- ScNi2IrB (P4/mmm, No. 123): r2SCAN real part of the dielectric function at 633 nm 7.3, imaginary permittivity ε″ at 633 nm 23
- Y2Ni3IrGe4 (P-4m2, No. 115): r2SCAN bulk modulus 139 GPa
- FePd3O6 (Cmmm, No. 65): r2SCAN+U largest sphere-integrated spin magnetic moment 3.53 Bohr magnetons
- Fe3Pd4Cu (P4/mmm, No. 123): r2SCAN first-neighbor distance r(Pd–Cu) 2.63 Å, first-neighbor distance r(Fe–Pd) 2.64 Å